Crystal & Symmetry & Theory & Calculated band gap [eV] \\
\hline
SrSnSiS4 & P21/m, monoclinic & HSE06 & 2.75 \\